Computed values

r²SCAN+rVV10 predicts that the reaction N-SiF3* + NH3 → N-SiF2(NH2)* + HF (co-reactant's ligand exchange; following N-H* + SiF4 → N-SiF3* + HF; the grafted Si is bonded to one NH of the surface) on β-Si3N4(0001) with NH2 at 6.0 × 10¹⁴ cm⁻² and NH at 6.0 × 10¹⁴ cm⁻² (calculated in a cell of 1.50 square nanometers) has a Δμ⊥ per cell after the step vs. the surface before it (positive outward, any gas product removed) of 0.04 e Å. r²SCAN+rVV10 predicts that the etch step (*Ge)(*GeH)2GeH + H(g) → Ge-H-Ge, with the radical bridging the two atoms whose bond has parted (H• breaking the Ge-Ge chain bond) on H/Ge(110) at a coverage of one H on every top-layer Ge atom (computational cell spanning 1.36 nm² in the surface plane) has a change in supercell dipole along the outward surface normal, from the pre-reaction surface to the post-reaction surface free of gaseous products of -0.01 e Å. r²SCAN+rVV10 gives the etch step (*GeH)(*Si)2SiH + H2O2(g) → (*Si)2SiH(OH) + *GeH(OH) (H2O2 breaking the Si-Ge dimer bond) on Si0.5Ge0.5(100)-(2×1):H (one H per dimer atom) (central Si, starting bonds to H/Si/Si/Ge = 1.49/2.35/2.36/2.46 Å, dissociation of the 2.46 Å bond, 1.22 nm² per cell) (remark: one random arrangement of the alloy) a change in supercell dipole along the outward surface normal, from the pre-reaction surface to the post-reaction surface free of gaseous products of -0.01 e Å. r²SCAN+rVV10 gives the etch step (*O)3Si(OSi(CH3)3) + HF(g) + H2O(g) → (*O)2SiF(OSi(CH3)3) + *OH + H2O(g) (HF breaking the Si-O back bond, with H2O as the proton's relay) on amorphous SiO2 surface with OSiMe3 and OH coverages of 2.1 and 2.1 nm⁻², respectively (reacting Si initially has O nearest neighbors at 1.59, 1.61, 1.65 and 1.65 Å and loses its bond to the one at 1.61 Å, 1.45 nm² cell) (remark: one patch of a glass that a learned potential made; one site of one small amorphous model; the saddle covers only part of the step) a difference in outward supercell dipole between the transition state and the starting surface (TS minus surface) of 0.39 e Å. r²SCAN+rVV10 gives the reaction Ga(CH3)2* + H* → GaCH3* + CH4(g) (elimination from an adsorbed fragment; the group's CH3 leaves with the other site's H, and its Ga atom bonds to that site) at neighbouring atoms of two dimers in one row (Si-Ga(CH3)2 and Si-H) on otherwise saturated H/Si(001)-(2×1) surface (calculated in a cell of 2.36 square nanometers) a transition-state shift in the cell's outward dipole with respect to the surface before the reaction step of 0.20 e Å, a transition-state Hirshfeld charge of the reacting silicon atom of -0.03 e, a transition-state Hirshfeld charge of the reacting hydrogen atom of 0.00 e, a transition-state Hirshfeld charge of the reacting gallium atom of 0.31 e, a transition-state Hirshfeld charge of the reacting carbon atom of -0.17 e and a Δμ⊥ per cell after the step vs. the surface before it (positive outward, any gas product removed) of -0.02 e Å. r²SCAN+rVV10 gives the etch step (*Si)3CH + HF(g) + H2O(g) → (*Si)3CF + H2(g) + H2O(g) (HF replacing H, with H2O as the proton's relay) on (000-1) face of 4H-SiC with one hydrogen atom bonded to every surface carbon atom (computational cell spanning 0.98 nm² in the surface plane) (remark: on the hexagonally stacked one of this polytype's two terraces) a change in supercell dipole along the outward surface normal, from the pre-reaction surface to the post-reaction surface free of gaseous products of -0.23 e Å. r²SCAN+rVV10 predicts that the reaction O-H* + O-Zr(C5H5)(NMe2)2* → (O)2Zr(C5H5)(NMe2)* + HNMe2 (later ligand exchange; following O-H* + ZrCp(NMe2)3 → O-Zr(C5H5)(NMe2)2* + HNMe2; the grafted Zr is bonded to two O and one OH of the surface) on hydroxylated m-HfO2(001) slab carrying 7.6 bridging OH groups per square nanometre (calculated in a cell of 1.06 square nanometers) has a Δμ⊥ per cell after the step vs. the surface before it (positive outward, any gas product removed) of -0.07 e Å.